{"formula": "Hf", "sg": "P6_3/mmc", "case": "gold diffusion by exchange with a vacancy, substitutional on the Hf site, paired with V_Hf", "xc": "optB86b-vdW on r²SCAN geometries", "remark": "the same calculation in r2SCAN missed its lab check on differences between solutes", "activation energy for diffusion including vacancy formation, thermal equilibrium vacancies [eV]": 2.99, "Q at fixed vacancy concentration [eV]": 0.67}